## PtCoO2 [R-3m], Ca substituting for Pt, 14.3% Ca
r2SCAN meta-GGA results
cell parameter a: 2.846 angstrom
unit cell dimension c: 17.97 angstrom
average nearest-neighbor distance at the 2-coordinate dopant site: 2.154 angstrom
relative change in mean atomic volume: 2.681 %